DFT results

Within r2SCAN, intermetallic Ca5MgAu6 in Immm is found to have a Re(ε) at 633 nm of -7.1 and an Im(ε) at 633 nm of 6.6.
Within r2SCAN, niobium gallium boride (Nb2GaB) in P63/mmc is found to have a Re(ε) at 633 nm of 7.3 and an Im(ε) at 633 nm of 17.
intermetallic YPd3 in I4/mmm was studied in r2SCAN, where its Re(ε) at 633 nm equals 12 and its Im(ε) at 633 nm equals 20.
Within r2SCAN, intermetallic Mg3NiPt2In3 in P-62m is found to have a Re(ε) at 633 nm of -14 and an Im(ε) at 633 nm of 18.
manganese titanium silicide (Mn2TiSi) in P4/mmm was studied in r2SCAN, where its Re(ε) at 633 nm equals 7.1 and its Im(ε) at 633 nm equals 24.
Within r2SCAN, Pd8AlGe2 in C2/m is found to have a Re(ε) at 633 nm of -3.7 and an Im(ε) at 633 nm of 18.
intermetallic Ag5GaAl2 in Pbam was studied in r2SCAN, where its Re(ε) at 633 nm equals -17 and its Im(ε) at 633 nm equals 18.
intermetallic Pd6CuSn2 in P42/mnm was studied in r2SCAN, where its Re(ε) at 633 nm equals -8.0 and its Im(ε) at 633 nm equals 13.